Ca1 Mn1 Na3 O5 (space group P1, No. 1) | r2SCAN meta-GGA | largest atomic magnetic moment: 1.67 Bohr magnetons | net magnetization: 0.00 T | energy gain of the FM state over the most stable alternative spin configuration: -1.8 meV per magnetic atom